Simulation summary

Task: estimate the MACE-MPA-0 (machine-learned potential) result for Ni5Au (P4/mmm).
Answer: shear modulus (Hill average) 68.73 GPa, Young's modulus (Hill average) 183.9 GPa, elastic constant C11 318.5 GPa, elastic constant C12 118.0 GPa, elastic constant C13 166.4 GPa and elastic constant C33 196.6 GPa

Q: What does r2SCANh give for BeCu₂I₄ (I4̄2m, #121)?
A: The theoretical smallest direct gap is 3.557 eV.

Q: What does MN15 give for zinc-blende CdSe (F-43m) (+1.5% uniaxial strain along [111])?
A: The theoretical smallest direct gap is 2.423 eV.
In the lab, unstrained CdSe (zincblende, F-43m) shows a band gap of 1.7 eV (300 K).

Task: estimate the r2SCAN meta-GGA result for CdHgO₂ (P6₃/mmc, #194).
Answer: lattice constant a 3.490 Å, lattice constant c 12.46 Å and density 8.721 g/cm³